{"formula": "Kr", "sg": "P63/mmc", "case": "at 3 GPa", "xc": "HSE06+D3", "remark": "without LO-TO splitting", "ω_max(Γ) [1/cm]": 96}
{"formula": "trigonal GaAl2As3", "sg": "P3m1", "case": "+2% biaxial strain in the (10-10) plane", "xc": "DFT-r2SCAN", "remark": "without LO-TO splitting", "ω_max(Γ) [1/cm]": 365}